Simulation summary

Formula, Theory, "min. Nb-Nb interatomic distance, d_min [Å]"
Σ3 (112)[1-10] symmetric tilt grain boundary (coherent twin) in bcc Nb, r2SCAN, 2.80